Simulation summary

compound; space group; system; theory; remark; result
hexagonal lithium peroxide; P63/mmc; Re_{Li} (site 1 of 2), 1/16 substitution; r²SCAN; doubtful: two programs disagree under PBEsol; substitutional energy -3.58 eV
NiCu2Al; I-4m2; Al_{Ni}×, 32-atom host supercell; r²SCAN; -; electronic density of states near the Fermi level (within about 0.4 eV) 0.385 states/eV per atom
Mg4La2PtPd; Amm2; -; HISS; -; electronic density of states near the Fermi level (within about 0.2 eV) 0.429 states/eV per atom
MoRu2Ni; -; slab cut parallel to the (100) plane, ~8 Å slab cut parallel to {11-20} of the hexagonal parent structure, with Cu occupying the outermost Ni sites; r²SCAN; -; electronic density of states near the Fermi level (within about 0.2 eV) 1.049 states/eV per atom